Simulation summary

[mBEEF] LaCuBN (space group P4/nmm) (remark: doubtful: it includes the strain energy of another functional's geometry): E_f = -0.8 eV/atom
[PET-MAD-S 1.6 (machine-learned potential)] barium metaniobate (BaNb2O6) (space group C2/m): shear modulus (VRH average) = 40.12 GPa, aggregate Young's modulus Y (VRH) = 103.9 GPa, Hill-averaged Poisson ratio = 0.294, longitudinal sound speed in the polycrystalline material = 5.280 km/s, isotropic aggregate VS = 2.850 km/s, θD^el = 378.6 K